Simulation summary

| Formula | Symmetry | Theory | Result |
|---|---|---|---|
| SrPt3O4 | Pm-3n | DFT-r2SCAN | imaginary part of the interband dielectric function at 0.5 eV 25; imaginary part of the interband dielectric function at 0.75 eV 13; imaginary part of the interband dielectric function at 1 eV 29; imaginary part of the interband dielectric function at 1.25 eV 11; imaginary part of the interband dielectric function at 1.5 eV 12; imaginary part of the interband dielectric function at 2 eV 12 |
| tricopper silicide | I4/mmm | DFT-r2SCAN | imaginary part of the interband dielectric function at 0.5 eV 30; imaginary part of the interband dielectric function at 0.75 eV 18; imaginary part of the interband dielectric function at 1 eV 18; imaginary part of the interband dielectric function at 1.25 eV 19; imaginary part of the interband dielectric function at 1.5 eV 16; imaginary part of the interband dielectric function at 2 eV 13 |
| Pt2SnSb | Pmma | DFT-r2SCAN | imaginary part of the interband dielectric function at 0.5 eV 69; imaginary part of the interband dielectric function at 0.75 eV 46; imaginary part of the interband dielectric function at 1 eV 33; imaginary part of the interband dielectric function at 1.25 eV 31; imaginary part of the interband dielectric function at 1.5 eV 25; imaginary part of the interband dielectric function at 2 eV 15 |
| TiMn2AlC2 | P63/mmc | DFT-r2SCAN | imaginary part of the interband dielectric function at 0.5 eV 29; imaginary part of the interband dielectric function at 0.75 eV 23; imaginary part of the interband dielectric function at 1 eV 29; imaginary part of the interband dielectric function at 1.25 eV 24; imaginary part of the interband dielectric function at 1.5 eV 23; imaginary part of the interband dielectric function at 2 eV 23 |
| CuNi5S8 | F-43m | DFT-r2SCAN | imaginary part of the interband dielectric function at 0.5 eV 57; imaginary part of the interband dielectric function at 0.75 eV 25; imaginary part of the interband dielectric function at 1 eV 25; imaginary part of the interband dielectric function at 1.25 eV 22; imaginary part of the interband dielectric function at 1.5 eV 21; imaginary part of the interband dielectric function at 2 eV 16 |
| BaRuInP | P4/nmm | r²SCAN+rVV10 | imaginary part of the interband dielectric function at 0.5 eV 22; imaginary part of the interband dielectric function at 0.75 eV 32; imaginary part of the interband dielectric function at 1 eV 23; imaginary part of the interband dielectric function at 1.25 eV 18; imaginary part of the interband dielectric function at 1.5 eV 15; imaginary part of the interband dielectric function at 2 eV 8.9 |
| ScAuIn2 | I4/mmm | DFT-r2SCAN | imaginary part of the interband dielectric function at 3 eV 12; imaginary part of the interband dielectric function at 5 eV 6.5 |
| MgCu6In | Amm2 | DFT-r2SCAN | imaginary part of the interband dielectric function at 3 eV 9.4; imaginary part of the interband dielectric function at 5 eV 5.6 |
| CaScInGa | P4mm | DFT-r2SCAN | imaginary part of the interband dielectric function at 0.5 eV 19; imaginary part of the interband dielectric function at 0.75 eV 28; imaginary part of the interband dielectric function at 1 eV 23; imaginary part of the interband dielectric function at 1.25 eV 22; imaginary part of the interband dielectric function at 1.5 eV 23; imaginary part of the interband dielectric function at 2 eV 23 |
| InSn2Bi | I-42d | r²SCAN+rVV10 | imaginary part of the interband dielectric function at 3 eV 18; imaginary part of the interband dielectric function at 5 eV 6.2 |
| Sc3Cu8 | C2/m | DFT-r2SCAN | imaginary part of the interband dielectric function at 3 eV 13; imaginary part of the interband dielectric function at 5 eV 9.1 |
| SbAs2P | R3m | r²SCAN+rVV10 | imaginary part of the interband dielectric function at 3 eV 35; imaginary part of the interband dielectric function at 5 eV 7.5 |
| La4Ga3 | R-3 | DFT-r2SCAN | imaginary part of the interband dielectric function at 3 eV 10; imaginary part of the interband dielectric function at 5 eV 6.6 |
| CuSc6S4 | Cmcm | DFT-r2SCAN | imaginary part of the interband dielectric function at 0.5 eV 62; imaginary part of the interband dielectric function at 0.75 eV 35; imaginary part of the interband dielectric function at 1 eV 27; imaginary part of the interband dielectric function at 1.25 eV 27; imaginary part of the interband dielectric function at 1.5 eV 19; imaginary part of the interband dielectric function at 2 eV 9.4 |
| Ti2Pt2In | P4/mbm | DFT-r2SCAN | imaginary part of the interband dielectric function at 3 eV 13; imaginary part of the interband dielectric function at 5 eV 12 |
| LaNiSn2 | Cmcm | DFT-r2SCAN | imaginary part of the interband dielectric function at 0.5 eV 34; imaginary part of the interband dielectric function at 0.75 eV 20; imaginary part of the interband dielectric function at 1 eV 19; imaginary part of the interband dielectric function at 1.25 eV 22; imaginary part of the interband dielectric function at 1.5 eV 21; imaginary part of the interband dielectric function at 2 eV 17 |
| Hf4ZnC2Sb | P-6m2 | DFT-r2SCAN | imaginary part of the interband dielectric function at 0.5 eV 78; imaginary part of the interband dielectric function at 0.75 eV 52; imaginary part of the interband dielectric function at 1 eV 35; imaginary part of the interband dielectric function at 1.25 eV 31; imaginary part of the interband dielectric function at 1.5 eV 22; imaginary part of the interband dielectric function at 2 eV 17 |
| La2AgZn4Si3 | P-4m2 | DFT-r2SCAN | imaginary part of the interband dielectric function at 3 eV 18; imaginary part of the interband dielectric function at 5 eV 7.7 |
| HfZr2Ni4Ge4 | Immm | DFT-r2SCAN | imaginary part of the interband dielectric function at 3 eV 14; imaginary part of the interband dielectric function at 5 eV 12 |
| LaPdAuSn2 | P21/m | DFT-r2SCAN | imaginary part of the interband dielectric function at 0.5 eV 45; imaginary part of the interband dielectric function at 0.75 eV 33; imaginary part of the interband dielectric function at 1 eV 20; imaginary part of the interband dielectric function at 1.25 eV 15; imaginary part of the interband dielectric function at 1.5 eV 16; imaginary part of the interband dielectric function at 2 eV 17 |
| Mg2CoGe | P6_3/mmc | DFT-r2SCAN | imaginary part of the interband dielectric function at 3 eV 20; imaginary part of the interband dielectric function at 5 eV 8.0 |
| Rh6In5Al | Cmmm | DFT-r2SCAN | imaginary part of the interband dielectric function at 0.5 eV 19; imaginary part of the interband dielectric function at 0.75 eV 23; imaginary part of the interband dielectric function at 1 eV 20; imaginary part of the interband dielectric function at 1.25 eV 18; imaginary part of the interband dielectric function at 1.5 eV 16; imaginary part of the interband dielectric function at 2 eV 16 |
| Y2HfPt9 | P4/mmm | DFT-r2SCAN | imaginary part of the interband dielectric function at 3 eV 24; imaginary part of the interband dielectric function at 5 eV 11 |
| Pd14AgSb | P4/mmm | DFT-r2SCAN | imaginary part of the interband dielectric function at 0.5 eV 136; imaginary part of the interband dielectric function at 0.75 eV 73; imaginary part of the interband dielectric function at 1 eV 47; imaginary part of the interband dielectric function at 1.25 eV 36; imaginary part of the interband dielectric function at 1.5 eV 28; imaginary part of the interband dielectric function at 2 eV 19 |